DFT results

| Formula | Case | Functional | Remark | Result |
|---|---|---|---|---|
| bare Ta(110) | Ga atom (in CH3Ga; bonded to C, and to 3 Ta of the surface) of reacted GaMe3 (split into CH3Ga (on Ta) and 2 × CH3 (on Ta)), coverage 0.81 per nm² | r²SCAN ΔSCF on r²SCAN+rVV10 geometries | not checked against measurements; other products may be lower | core-level Ga 2p3/2 binding-energy shift (relative to Ga bonded to 3 C in gaseous GaMe3, after adding the adsorbate-free surface's work function) -2.30 eV; initial-state part of the Ga 2p3/2 shift (relative to Ga bonded to 3 C in gaseous GaMe3, after adding the adsorbate-free surface's work function) 1.34 eV; final-state (screening) part of the Ga 2p3/2 shift (relative to Ga bonded to 3 C in gaseous GaMe3, after adding the adsorbate-free surface's work function) -3.64 eV |
| amorphous ternary oxide containing indium and gallium in a mole ratio of 2 to 1 | O atom (bonded to 4 In; 3.04 Å from the defect) at an O vacancy (charge 0; the missing O was bonded to 2 In and 1 Ga; nearest metals Ga at 1.6 Å, In at 1.9 Å, In at 2.6 Å, Ga at 3.1 Å and In at 3.6 Å) | HSE06 on r²SCAN geometries | such values missed their lab check; a learned potential made the glass | quadrupole coupling C_Q of ¹⁷O 2.23 MHz |
| aqueous [Cu(C7H6N2)(H2O)5]²⁺ | octahedral, doublet, ligand bound by 1 ring N, protonated at ring N; ligand, in any protonation state: benzimidazole | ωB97M-V/SMD//B3LYP-D4 with no outer waters | - | HOMO energy -9.099 eV; LUMO energy (may be a diffuse state) -0.935 eV; continuum solvation energy -809.5 kJ/mol; dipole moment (about the center of mass) 8.38 D |
| CH3CHCH2* scission to CH2CHCH2* + H* on Si-terminated IrSi (011) (axis convention b < a < c) precovered by 5.1 Cl nm⁻² | surface cell area 1.57 nm² | harmonic transition-state theory on RPBE//rev-vdW-DF2 | the layer rearranges into a higher form than its reference, and a lower one may exist; any barrier to entering the layer is left out | log10 of the reaction probability per collision from the gas (300 °C, if the layer doesn't block it) -16.4 |
| hydrogen-terminated (100) surface of Si0.5Ge0.5 (2×1 reconstruction, one H per dimer atom) | reaction Si-H* + AlCl3 → Si-AlCl2* + HCl (ligand exchange on a hydrogen-ended surface), 1.22 nm² surface cell | ωB97M-V//r²SCAN+rVV10 | not checked against measurements; one random arrangement of the alloy | activation barrier (from the adsorbed state) 1.72 eV; transition-state energy (relative to the separated reactants) 0.88 eV; reverse barrier (from the adsorbed products) 0.30 eV; overall barrier (largest rise from any state to a later one, desorption included) 1.80 eV |
| MoO2I2* → MoO2I* + I* on Mo(110) precovered with 10.7 CO/nm² | surface cell area 1.12 nm² | harmonic transition-state theory on rev-vdW-DF2 | this method missed its lab check on clean surfaces' barriers; the layer rearranges into a higher form than its reference, and a lower one may exist; the barrier may be too high, as the path starts above the reactants' lowest state; the saddle has no imaginary mode on a rigid slab; may be too fast, as any rise to the separated fragments isn't counted | log10 of the forward rate constant in s⁻¹ (200 °C) -2.3; log10 of the forward rate constant in s⁻¹ (300 °C) 0.3; log10 of the forward rate constant in s⁻¹ (400 °C) 2.1 |
| IrCl(CO)3 + HI → IrHClI(CO)3 (gas phase, oxidative addition) | - | ωB97X-D3(BJ) | the path may end in a higher isomer of the product | reaction entropy at 298 K and 1 bar -152.2 J/(mol K); zero-point contribution to the reaction enthalpy 12.2 kJ/mol |
| bixbyite diindium trioxide | oxygen–hafnium defect pair (O_i–Hf_In), lowest-energy structure taken separately for each charge | DD-r²SCAN | the pair may not be bound; the supercell may bias an open shell's anisotropy; not checked against measurements | lowest principal value of the elastic dipole (positive if it expands the crystal) (charge +2, Fermi level at the valence band top) 8.6 eV; middle principal value of the elastic dipole (positive if it expands the crystal) (charge +2, Fermi level at the valence band top) 9.7 eV; highest principal value of the elastic dipole (positive if it expands the crystal) (charge +2, Fermi level at the valence band top) 15.1 eV |